Task: estimate the r2SCAN+SOC result for AlZn2 (#12) (same cell size and shape as Au2Al).
Answer: density of states within about 0.2 eV of the Fermi level 0.330 states/eV per atom

Q: What does HISS give for AgSb (#11)?
A: The density of states within about 0.2 eV of the Fermi level is 0.323 states/eV per atom and the mean Fermi velocity is 10.54 10⁵ m/s.